Compound; Case; Method; Remark; log10 of the site-normalised net rate (s⁻¹) at 150 °C, parallel reactions not considered; log10 of the site-normalised net rate (s⁻¹) at 250 °C, parallel reactions not considered; log10 of the site-normalised net rate (s⁻¹) at 350 °C, parallel reactions not considered
a-Si3N4 with 4.3 NH2/nm² and 4.3 NH/nm²; "reaction Mo(CO)6 → Mo(CO)5* + CO at a full inhibitor layer of acetic acid (bound by AcOH + NH2* → C2H3O2* + NH3; 4.3 per nm²), in-plane cell area 1.16 nm², pressure of the gas 10 Pa"; transition-state theory on r²SCAN+rVV10; "not checked against measurements; its edge-sharing tetrahedra may be unusually reactive; one patch of a glass that a learned potential made; the slab has a lower form; with estimated vibrations"; -16.7; -13.6; -11.4